Computed values

orthorhombic Pd2Sn, point defect Mg_Sn, 1 in 8 by r2SCAN => lattice parameter a 5.685 angstrom, b lattice parameter 4.275 angstrom, unit-cell parameter c 8.193 angstrom, ⟨dNN⟩ (dopant site, 10-fold coordination) 2.786 angstrom, relative change in mean atomic volume -1.251 %
purple plague (AuAl2), (311) slab, 9.1 Å film by PBEsol => N(E) within ~0.2 eV of EF 0.484 states/eV per atom
Pt5GaAs [#123], point defect Ge_As, 1 in 4 by MACE-MPA-0 (machine-learned potential) => ΔE_sub -0.39 eV
Ti3Ga (100) [#59], 9.2 Å film by optB88-vdW (remark: doubtful: it includes the strain energy of another functional's geometry) => surface energy γ 2.04 J/m²
Hf4CuZn3 [P4/mmm] by r2SCAN => N(E) within ~0.4 eV of EF 0.684 states/eV per atom
Y3CuAl3Ge2 [#157], point defect V_Al^{×}, 27-atom cell, from the pure elements by PBEsol => E_f 1.67 eV
ordered W0.4Mo0.6, thin film exposing the (110) face, about 9 Å thick, with Co for the outermost Mo by HSE06 => calculated band gap 0.00 eV
CoCu2 (11-20) [#187], 6.2 Å film by r2SCAN => mean NN distance 2.401 angstrom, extent of the slab's atomic coordinates along the surface normal 4.914 angstrom, shortest interatomic distance 2.302 angstrom
Mg2Y6C (001) [#12], 11.4 Å film by r2SCAN (remark: doubtful: it includes the strain energy of another functional's geometry) => surface energy γ 1.07 J/m²
SrPt4ZnSb [P-1], neutral Pt vacancy (site 3 of 4), 42-atom cell, from the pure elements by PET-MAD-S 1.6 (machine-learned potential) => E_f 1.69 eV
La2AlSi [#26], point defect As_Si, 1 in 8 by HSE06 => ΔE_sub -1.28 eV
Mg7CuO8 [P4/mmm] by r2SCAN => lattice parameter a 4.194 angstrom, unit-cell parameter c 8.440 angstrom
Cu4ZnAl3 [Pmma], Sn substituting for Al (site 1 of 3), 1 in 12 by HSE06 (remark: doubtful) => ΔE_sub 1.27 eV
ordered Al0.25In0.5Ga0.25As [#111] by r2SCAN => D_calc 5.093 g/cm^3, mean NN distance 2.515 angstrom, lattice parameter a 5.875 angstrom, unit-cell parameter c 5.912 angstrom, average distance between Ga and its 4 nearest neighbours 2.484 angstrom, average distance between In and its 4 nearest neighbours 2.622 angstrom
Ba5Cr5O14 [#164], point defect Mo_Cr (site 3 of 3), 1 in 5 by HSE06 (remark: not the ground state; doubtful) => max. atomic spin moment ms 2.856 μB
CoAu2Zn5 [#139] by r2SCAN => N(E) within ~0.2 eV of EF 0.351 states/eV per atom